DFT results

When ordered InSb₀.₅P₀.₅ (space group I4̄2d, #122) is calculated with r2SCAN+rVV10, the volume is 30 Å³/atom.
We ran r2SCANh on Cs2Hf3Ge3TeO16 (space group Cm) and found that its volume is 22 Å³/atom.
We ran DFT-r2SCAN on HfTa4C3 (space group R-3m) and found that its volume is 13 Å³/atom.
We ran DFT-HSE06 on Be₂MgCl₆ (space group I4̄2d, #122) and found that its volume is 25 Å³/atom.